Computed values

| compound | symmetry | system | method | remark | result |
|---|---|---|---|---|---|
| Ba2CuTeO6 | I4/mmm, tetragonal | neutral hydrogen interstitial (H_i), 30 atoms per supercell, pure elements as reference | MACE-MPA-0 (machine-learned potential) | - | defect formation energy -1.05 eV |
| ordered Hf0.5Ti1.5BiP(11-20) surface | P3m1, trigonal | film thickness 3.7 Å | r²SCAN+D3(BJ)+SOC | - | work function 4.56 eV |
| BeZnS2 | P-4m2, tetragonal | chlorine substitutional on sulfur (Cl_S), site fraction 1/16 | DFT-r2SCAN | - | lattice constant a 3.617 Å; lattice constant c 5.209 Å; mean distance from the doped site to its 4 nearest neighbours 2.529 Å; change in volume per atom 0.870 % |
| U3Si | I4/mcm | (101) surface, 7.3 Å film | DFT-PBEsol | - | work function 3.43 eV |
| Ni5Si | Cmmm, orthorhombic | - | DFT-PBEsol | without LO-TO splitting | top optical phonon 328 cm⁻¹ |
| Au4Si(001) surface | C222_1, orthorhombic | film thickness 7.8 Å | DFT-PBEsol | - | density of states within about 0.2 eV of the Fermi level 0.359 states/eV per atom |
| Ba2ZnO3 | C2/c, monoclinic | lutetium substitutional on barium (Lu_Ba) (site 1 of 2), site fraction 1/8 | DFT-r2SCAN | - | computed widest gap near the Fermi level 3.167 eV; computed gap between filled and empty levels 0.000 eV |
| MgLa2Al | P4/mmm, tetragonal | - | TASK | - | density of states within about 0.2 eV of the Fermi level 0.588 states/eV per atom; mean Fermi velocity 3.109 10⁵ m/s |
| BaFeTeO6 | P312 | (11-20) surface, 7.6 Å film | DFT-r2SCAN | - | mean distance to the nearest neighbour 1.937 Å; distance between the film's outermost nuclei 7.876 Å; shortest distance between two atoms 1.649 Å |
| Bi2OSF2 | Pmc2_1, orthorhombic | antimony substitutional on bismuth (Sb_Bi) (7-fold site), site fraction 1/8 | r²SCAN+D3(BJ) | doubtful | change in volume per atom 0.653 % |
| Sn3Te2S2 | C2/m, monoclinic | - | vdW-DF3-opt1 | doubtful: it includes the strain energy of another functional's geometry | energy of formation -0.37 eV per atom |
| Fe3Al | Fm-3m | Ag substituting for Al, 12.5% Ag | DFT-PBEsol | - | lattice constant a 5.688 Å; mean distance from the doped site to its 8 nearest neighbours 2.520 Å; change in volume per atom 1.420 % |
| AgHS | Aem2, orthorhombic | phosphorus substitutional on sulfur (P_S), site fraction 1/8 | rVV10 | doubtful | net spin moment of the cell 0.323 μB; largest spin moment on one atom 0.086 μB |
| ordered Hg0.75Zn0.25Te(11-20) surface | R3m, rhombohedral | film thickness 9.1 Å | PBEsol+D3 | - | ionization potential 5.04 eV |
| BaSeP2O8 | C2/m, monoclinic | - | SevenNet-0 (machine-learned potential) | - | volume 14.4 Å³ per atom |
| ordered W0.75Mo0.25Se1.75Te0.25 | Pm, monoclinic | sulfur substitutional on selenium (S_Se) (site 5 of 7), site fraction 1/28 | r²SCAN+D3(BJ) | - | lattice constant a 5.748 Å; lattice constant b 3.324 Å; lattice constant c 13.24 Å; mean distance from the doped site to its 3 nearest neighbours 2.411 Å; change in volume per atom -0.371 % |